First-principles data

## Pt-Rh compound Pt₃Rh₅ (I4/mmm)
DFT-PBE results
remark: doubtful
mixing energy relative to Rh and Pt in the Fm3̄m structure: -15.50 meV atom⁻¹

## Pt-Rh compound Pt₃Rh (Pm3̄m)
DFT-PBE results
remark: doubtful
mixing energy relative to Rh and Pt in the Fm3̄m structure: -11.80 meV atom⁻¹

## Pt-Rh compound Pt₅Rh₃ (I4/mmm)
DFT-PBEsol results
remark: doubtful
mixing energy relative to Rh and Pt in the Fm3̄m structure: -12.34 meV atom⁻¹